HSE06 run on breyite (CaO3Si) (P-1, No. 2), Pb substituting for Si (Pb_Si) (site 2 of 3), 1 in 6 (remark: doubtful: two programs disagree under PBEsol) finished: substitution energy E_sub = 8.15 eV
PBEsol run on T′-phase CuLa2O4, Se substituting for O (Se_O) (4-fold site), 1 in 20 finished: substitution energy E_sub = 5.46 eV
HSE06 run on Ba4SiCl4 (C2/m), K substituting for Ba (next to 4 Cl and 2 Si), 1 in 12 (remark: doubtful: it includes the strain energy of another functional's geometry) finished: substitution energy E_sub = 1.27 eV
r2SCAN run on gamma-CMo, Sb substituting for Mo (Sb_Mo), 1 in 18 finished: substitution energy E_sub = 5.93 eV
SevenNet-0+D3(BJ) (machine-learned potential) run on trigonal Cd2MgTe3 (P3m1, No. 156), Sb substituting for Te (Sb_Te) (site 5 of 6), 1 in 18 finished: substitution energy E_sub = 1.15 eV
PBEsol run on orthorhombic As4Cu3MgSr2 (C222, No. 21), Au substituting for Cu (Au_Cu) (5-fold site), 1 in 9 finished: substitution energy E_sub = 0.23 eV
r2SCAN run on orthorhombic CeCsCuS3 (Cmcm, No. 63), La substituting for Ce (La_Ce), 1 in 6 finished: substitution energy E_sub = 0.84 eV
LDA run on MgTiFe4 (F-43m), Zn substituting for Mg, 1 in 4 (remark: doubtful: it includes the strain energy of another functional's geometry) finished: substitution energy E_sub = -0.22 eV